Crystal, Space group, Case, Functional, Remark, Result
alpha-cristobalite SiO2 (101) surface carrying 4.9 × 10¹⁴ single silanols/cm², -, "band of the antisymmetric C-H stretch of CH3 bonded to N (the lower in wavenumber of 2 such; 5 modes per cell) at the reacting site after the step B-O-H* + Hf(NMe2)4 → B-O-Hf(NMe2)3* + HNMe2 (earlier: BCl3 binds at O-H and loses Cl as HCl, then H2O replaces the grafted group's Cl with OH, releasing HCl (twice)), 1.6 nm² cell", r2SCAN+rVV10, the product may have lower forms, mean bond distance of the stretching bonds 1.101 angstrom; Cartesian IFC between the bonded atoms in the bond direction 27.4 eV/Å²
"a-Si2N2O (1.7 NH2 nm⁻², 3.4 OH nm⁻², 3.4 NH nm⁻²)", -, "etch step (*N)(*O)2Si(OH) + H2O(g) + H2O(g) → (*N)(*O)Si(OH)2 + *OH + H2O(g) (H2O breaking the Si-O back bond, with a second H2O as the proton's relay), at the Si that starts bonded to O at 1.62, O at 1.63, O at 1.63 and N at 1.71 Å, whose 1.63 Å bond breaks, 1.18 nm² cell", r2SCAN+rVV10, "not checked against measurements; a better way to the gas may need less; its edge-sharing tetrahedra may be unusually reactive; one patch of a glass that a learned potential made; one site of one small amorphous model; the surface is metastable, as it has a lower form", E_des of the gaseous product 1.08 eV
pristine MgO(100), -, "C atom (bonded to 2 H, C and Ga; one of 3 alike) of intact adsorbed GaEt3, coverage 0.71 per nm²", PBEsol ΔSCF on r2SCAN+rVV10 geometries, "its lab check passed, but had no case like this", "C 1s binding energy (referenced to the vacuum level of the adsorbate-free surface, calibrated to one measured line) 288.11 eV"
GaAs, -, "Hf-for-Ga substitution, charge 0, spin 1/2, about D2 symmetry, nucleus: Ga with 4 As at 2.44 to 2.46 Å, 4.06 Å from the atom with the most spin, mean of 4 alike", DD-PBE0 on HSE06 geometries, -, ∫(ρ↑ − ρ↓) dV over the atom's Voronoi cell 0.003 electrons
monoclinic ZrO2, "P2_1/c, #14", "Ca-for-Zr substitution adjacent to a vacant O site, charge -1, spin 1/2, on the O site with 3 Zr at a mean 2.09 Å, about C1 symmetry, nucleus: Zr with 6 O at 2.04 to 2.26 Å, with the most spin", HSE, -, ∫(ρ↑ − ρ↓) dV over the atom's Voronoi cell 0.340 electrons; N_s↑ − N_s↓ in the atom's PAW sphere 0.032 electrons; PAW-sphere p spin population of the atom 0.008 electrons; d-orbital spin population in the atom's PAW sphere 0.135 electrons; atomic f spin population ρ_f (PAW sphere) 0.001 electrons
ZrSi2, Cmcm, "randomly placed C atoms on Si sites, 5.9 per 100 lattice sites, or 9% of the Si sites", GGA-PBEsol, -, density of states at the Fermi level 0.26 states/(eV atom)
amorphous InGaZnO_x (In/Ga/Zn molar ratio 10/1/1), -, "In atom (bonded to 6 O; 2.64 Å from the defect) at interstitial H (charge +1; as a hydroxyl; nearest metals In at 2.4 Å, In at 2.6 Å, In at 2.7 Å, In at 2.8 Å and In at 3.1 Å)", r²SCAN, "not checked against measurements; a learned potential made the glass; without the cell's charged background, about 0.2 eV higher per unit of positive charge; with the core hole its sign may differ", "initial-state In 1s binding energy relative to the average for indium in the defect-free film 0.34 eV; In 1s binding energy shift without final-state effects, relative to the same atom in the absence of the defect -0.06 eV"
"ZrO2 (polar orthorhombic, No. 29) doped with Y and Mo on 6.25% and 3.12% of the cation sites respectively", -, "stress-free, one quasi-random Zr29Y2MoO64 cell", HSE, not checked against measurements, polycrystalline bulk modulus in the Hill approximation 173 GPa; polycrystalline shear modulus in the Hill approximation 95 GPa
aqueous oxidation of the Si-Sb bond of SiH2(OH)-SbH2 (a cluster model of antimony-doped silicon) by H2O2 with HF, -, "3 further explicit waters, etchant at 1 mol/L, its parts already together, one-step oxidation", ωB97M-V/C-PCM//B3LYP-D4, this method missed its lab check, Δ‡G at 25 °C (greatest increase from the reactants or any preceding local minimum) 94.4 kJ mol⁻¹; common logarithm of the transition-state theory (TST) rate per bond per second with 1 molar pre-associated etchant at 25 °C -3.7
amorphous GaZnO_x (Ga/Zn = 5/1), -, "O atom (of a hydroxyl; neighbours Ga at 1.90 Å (which has 4 O), Ga at 1.90 Å (4 O); H at 0.969 Å; 0.97 Å from the defect) at interstitial H (charge +1; as a hydroxyl; nearest metals Ga at 2.5 Å, Ga at 2.5 Å, Ga at 2.8 Å, Zn at 3.1 Å and Zn at 3.3 Å)", LAK ΔSCF on r2SCAN geometries, "a learned potential made the glass; without the cell's charged background, about 0.2 eV higher per unit of positive charge", "O 1s chemical shift in binding energy, referenced to the average of all O sites in the defect-free film 2.24 eV"
GaN, -, "Mn-for-Ga substitution adjacent to a Sn-for-Ga substitution, net spin 3 μB at charge +2 and 4 μB at charge +1", HISS, the pair isn't bound at some charges; such values missed their lab check, "vertical transition energy for radiative electron capture, initial charge state +2 2.87 eV; vertical optical ionization energy, hole to the valence band, initial charge state +2 1.19 eV"
amorphous GaZnO_x (Ga/Zn = 1/2), -, "Ga atom (neighbours O at 1.82, 1.83 and 1.84 Å; H at 1.70 Å; nearest metal Zn at 3.03 Å; 1.7 Å from the defect) at an O vacancy holding one H (charge 0; as H on metal; the missing O was bonded to 2 Ga and 1 Zn; nearest metals Zn at 1.6 Å, Ga at 1.9 Å, Ga at 2.1 Å, Zn at 3.1 Å and Zn at 3.5 Å)", r²SCAN, a learned potential made the glass; this form is never the stable one in HSE06, N_s↑ − N_s↓ in the atom's PAW sphere 0.006 electrons; atomic p spin population (PAW sphere) 0.010 electrons; d-orbital spin population in the atom's PAW sphere 0.004 electrons
"adsorbed CH3O on Ru(10-15) bearing 1.2 preadsorbed 2,3-dimethylbutadiene (dmbd) molecules per nm²", -, "1.69 nm² cell, dmbd: 2,3-dimethylbutadiene", r2SCAN+rVV10//rev-vdW-DF2, the same calculation in rev-vdW-DF2 missed its lab check on clean surfaces, "energy of formation from CH4(g), H2O(g) and H2(g) -0.08 eV"
gaseous W(CO)4(NMe3), -, name: tetracarbonyl(trimethylamine)tungsten, G0W0@ωB97X-D3(BJ)//ωB97X-D3(BJ), not checked against measurements, "BE of occupied level 25 (levels counted from the highest, degeneracies grouped) 32.8 eV; BE of occupied level 26 (levels counted from the highest, degeneracies grouped) 33.7 eV"
TiSi, Pnma, "S migration by the interstitial mechanism, at the highest saddle for diffusion along [010], S next to 2 Si and 3 Ti", r²SCAN, -, energy ħω of the lower of the two S modes transverse to the diffusion path (frozen lattice) 41 meV; higher vibrational energy ħω of S perpendicular to the migration path (host atoms fixed) 70 meV
hydroxyl-covered (0001) face of alpha-Al2O3 bearing 15.3 bridged OH groups per square nanometre, -, "O atom (in CH3AlClO3; bonded to 2 O) of the adsorbed product of the step O-AlMeCl* + O3 → O-AlCl(CH2-OOOH)* (earlier: AlMe2Cl monomer binds at O-H and loses Me as CH4), coverage 0.73 per nm²", HSE06 ΔSCF on r2SCAN+rVV10 geometries, "its lab check passed, but had no case like this; the product may have lower forms; less sure, as electrons probably drifted into a level that the hole pulls down", "O 1s binding energy (referenced to the vacuum level of the adsorbate-free surface, calibrated to one measured line) 539.08 eV; O 1s BE shift from the substrate signal 4.93 eV"